DFT results

Task: estimate the optB88-vdW result for In₂Ag₉Au (Cmmm, No. 65).
Answer: near-Fermi-level density of states (DOS, window half-width ≈ 0.4 eV) 0.289 states/eV per atom